Simulation summary

crystal  symmetry  system  method  remark  result
gaseous WOBr4  -  name: tetrabromooxotungsten  r2SCAN-D4//ωB97X-D3(BJ)  not checked against measurements  vertical IP 9.49 eV; IE_ad (rearranged cation structure) 9.26 eV; E(neutral) − E(anion) with both at the neutral equilibrium geometry 3.31 eV; adiabatic electron affinity 3.51 eV; vertical detachment energy of the anion 3.59 eV
CH3CH2C adsorbate on Mo(110)  -  -  r2SCAN+rVV10//rev-vdW-DF2  the same calculation in rev-vdW-DF2 missed its lab check  formation energy relative to CH4(g) and H2(g) 1.37 eV
bixbyite In2O3  Ia-3  Zr on In's site, on the 24d site with 6 O neighbours at a mean 2.19 Å, with the pure elements as reservoirs  rev-vdW-DF2 with HSE06 band edges  not checked against measurements  ΔH_f (E_F = E_VBM + E_g/2) -6.46 eV; lowest-formation-energy charge state at midgap 1 e
hydrogen loss from adsorbed NH2 (NH2* → NH* + H*) on the Ni/Si-terminated NiSi(010) slab with bulk axes b < a < c  -  -  harmonic transition-state theory on r2SCAN+rVV10//rev-vdW-DF2  the same calculation in rev-vdW-DF2 missed its lab check on barriers  log10 of the rate constant of the forward reaction in s⁻¹ at 200 °C 2.8; log10 of the rate constant of the forward reaction in s⁻¹ at 300 °C 4.6; log10 of the rate constant of the forward reaction in s⁻¹ at 400 °C 5.9; log10 of the reverse rate constant in s⁻¹ at 300 °C, per site at unit coverages 0.0
NEt3 adsorbed on bare W(110)  -  not dissociated, surface concentration 0.88E14 cm-2  rev-vdW-DF2  the same calculation in r2SCAN+rVV10 missed its lab check  electronic adsorption energy ΔE_ads, exothermic negative -1.14 eV
pseudomorphic Al on Ir(110)  -  -  RPBE  the same calculation in r2SCAN+rVV10 missed its lab check on wetting  energy cost per film atom of growing monolayer 1 from strain-free bulk metal (negative when wetting is favoured) -1.97 eV; per-atom energy of added monolayer 2 with the unstrained bulk metal as zero -0.16 eV; per-atom energy of added monolayer 3 with the unstrained bulk metal as zero -0.22 eV; first-monolayer wetting energy per unit area relative to the bulk metal (negative = wetting) -2.95 J/m²; first-layer binding energy per atom with respect to isolated gas-phase atoms (positive if bound) 5.13 eV; energy of the substrate-capped first monolayer relative to the uncapped overlayer, per film atom 0.42 eV
isolated system of one neutral xenon atom and one neutral gold atom  -  lowest state found, E(AB) − E(A) − E(B)  scalar-relativistic ωB97M-V  not checked against measurements  pair interaction energy at an interatomic distance of 1.5 Å 41.45 eV; pair interaction energy at an interatomic distance of 1.6 Å 27.38 eV; pair interaction energy at an interatomic distance of 1.8 Å 11.82 eV; pair interaction energy at an interatomic distance of 2 Å 4.951 eV; pair interaction energy at an interatomic distance of 2.2 Å 1.987 eV; pair interaction energy at an interatomic distance of 2.4 Å 0.753 eV
4H-CSi  P6_3mc  Ga interstitial migration, path: the lowest for long-range travel within one plane, charge +1  PBEsol  not checked against measurements  migration energy 1.65 eV
amorphous InGaZnO4 (cooled at 3 K/ps)  -  O atom (bonded to 1 In and 2 Ga; 3.67 Å from the defect) at an O vacancy (charge +2; the missing O was bonded to 1 In, 1 Ga and 2 Zn; nearest metals Zn at 2.1 Å, Zn at 2.3 Å, In at 2.5 Å, Zn at 3.0 Å and Ga at 3.1 Å)  LAK on r2SCAN geometries  such values missed their lab check; a learned potential made the glass; includes a lasting rearrangement of the glass  ¹⁷O C_Q 4.98 MHz
2H-S2W  -  Ru interstitial  r2SCAN+rVV10  this charge state isn't settled  Bader charge on Ru for defect charge state q = +1 0.56 e; Bader charge on Ru for defect charge state q = 0 0.43 e
Mo2N(001) slab (β phase, Mo/N termination) with Mo(NH3)F adsorbed  -  -  optB88-vdW//rev-vdW-DF2  the same calculation in rev-vdW-DF2 missed its lab check  energy of formation from Mo(s), HF(g), NH3(g) and H2(g) -1.16 eV
gaseous MoH2F2⁺  -  doublet, rearranged, cation of: difluorodihydridomolybdenum  PBE0-D3(BJ)//ωB97X-D3(BJ)  -  electronic energy difference E(quartet) − E(doublet) 0.07 eV
bare RuAl(110) surface  -  surface Ru atom (bonded to 6 Al and 4 Ru, and to 2 Cl of the adsorbate; 0.2 Å above the adsorbate-free surface's top heavy atom) beside reacted SiCl4 (split into Cl2Si (on Ru) and 2 × Cl (on Al and Ru)), adsorbed at a surface density of 1.00 × 10¹⁴ per cm²  PBEsol ΔSCF on r2SCAN+rVV10 geometries  its lab check passed, but had no case like this; other products may be lower  Ru 3d5/2 core-level shift with respect to the substrate line 0.20 eV
porous organosilicate glass (SiCOH) with two methyl groups to three Si (modelled as Si27C18O45H54)  -  one triplet O2 molecule, at one cell's bottleneck, centred 2.96 Å from the nearest atom of the undisturbed glass, closest contact O to H 2.92 Å, at the transition state  r2SCAN+rVV10  the glass is a bond-switching model; the search can miss sites where the gas takes an electron or reacts; a lower path may be missing; the top is approximate, as no saddle converged  atoms-in-molecules (AIM) net molecular charge 0.00 e; fraction of the gas-phase spin moment remaining localized on the molecule 1; intramolecular bond length 1.224 Å; Δr_max of the host atoms 0.08 Å; glass deformation energy E_def 0.00 eV
S substitutionals on Ti sites at the (131) TB in C54 TiSi2  -  areal solute density 2.74 atoms/nm², lattice parameters ordered a < b < c  PBEsol + Landauer transport  the same calculation in r2SCAN missed its lab check on pure metals' clean boundaries; the solute changed the boundary's structure; may not be converged  solute-induced increase in specific grain boundary resistance 0.16 fΩ m²; areal resistance 2.08 fΩ m²; mean electron reflection probability 56.4 %; G/A (Landauer) 0.2713 ×10¹⁵ S/m²
a-Al2O3 with an OH site density of 7.2 sites/nm²  -  trimethoxy(phenyl)silane adsorbed, 2.22 nm² of surface per supercell  r2SCAN+rVV10  one patch of a glass that a learned potential made; the slab has a lower form  shortest O–Al distance between the molecule and the surface (O in the molecule, Al in the surface) 2.03 Å; shortest O–H distance between the molecule and the surface (O in the molecule, H in the surface) 1.73 Å; maximum Si-O bond elongation upon adsorption 4 %; sum of the Bader net atomic charges over the adsorbed molecule 0.03 e
Al–Cl bond cleavage in Al(CH3CH(CH3)O)Cl* to give Al(CH3CH(CH3)O)* and Cl* on Al-terminated Al3Ti(110)  -  -  rev-vdW-DF2  this method missed its lab check; the top lies below the separated reactants or products  activation barrier relative to the adsorbed reactant 0.89 eV
CH2C(O)CHC(CH)O adsorbed on Rh(211)  -  -  RPBE//rev-vdW-DF2  the same calculation in rev-vdW-DF2 missed its lab check  formation energy (gas-phase references: CH4, H2O, H2) 7.46 eV
F_O in amorphous Ga-Zn oxide (Ga:Zn = 2:1)  -  in place of an O atom that was bonded to Ga at 1.85 and 1.92 Å and Zn at 2.20 and 2.24 Å, Fermi level at the bottom of the conduction band, with 1/2 F2 and 1/2 O2 as references  r2SCAN  a learned potential made the glass; not checked against measurements; one site in one model; may include the glass's own relaxation  E_f (q = +1) -0.38 eV
gas-phase reaction Si(CH3)3(OCH3) + HOSiH2OSiH2OH → Si(CH3)3(OSiH2OSiH2OH) + CH3OH  -  second reactant: a molecular model of a pair of neighbouring silanols; surface modeled: silica  ωB97M-V//ωB97X-D3(BJ)  not checked against measurements  enthalpy change from reactants to products at 298 K -21.6 kJ/mol; Gibbs free energy of the products relative to the reactants at 100 °C and 1 bar -12.4 kJ/mol; Gibbs free energy of the products relative to the reactants at 200 °C and 1 bar -9.5 kJ/mol; Gibbs free energy of the products relative to the reactants at 300 °C and 1 bar -6.6 kJ/mol; Gibbs free energy of the products relative to the reactants at 400 °C and 1 bar -3.6 kJ/mol
N-adsorbed Al(111) (θ = 7.3 N/nm², initially adsorbate-free surface)  -  reaction N(g) → N(surface), periodic surface cell, 0.83 nm² in area  RPBE//r2SCAN+rVV10  r2SCAN+rVV10 missed its lab check; a rebuilt layer, which a real surface needn't reach  average ΔE of reaction over the coverage range from zero to the present coverage -6.15 eV
gaseous Mo(NH2)3  -  name: triamidomolybdenum  CCSD(T)//ωB97X-D3(BJ)  not checked against measurements; spin-contaminated  adiabatic electron affinity 0.38 eV; vertical detachment energy of the anion 0.34 eV
ZB Ga0.75Sc0.25N containing 2.08% indium (cation basis)  -  σ = 0, single SQS configuration, Ga35Sc12InN48  r2SCAN+rVV10  not checked against measurements  relative energy (wurtzite phase = 0) 53.3 meV per formula unit
(100) 180° domain wall in orthorhombic Pca21 Hf0.5Zr0.5O2  -  with the tetragonal pattern kept and the polar layers in register, cations ordered in planes that alternate along c, at -2% biaxial strain across the polar axis  PBEsol  not checked against measurements  domain-wall energy 255 mJ/m²; domain-wall migration barrier for a one-step shift of the whole wall, with O staying in its cation tetrahedron 81.6 mJ/m²; polarization discontinuity across the wall, O retained in its cation tetrahedron 121.3 μC cm⁻²